Calculated properties

compound, case, functional, remark, "solute segregation energy, referenced to a substitutional site in bulk IrAl (negative values favour segregation) [eV]"
"IrAl (CsCl prototype), Σ3 (111)[11̄0] symmetric tilt grain boundary, Cl on Al site", "replacing Al at the most compressed boundary site, coverage of one solute atom per 0.62 nm²", r2SCAN meta-GGA, not checked against measurements, -1.77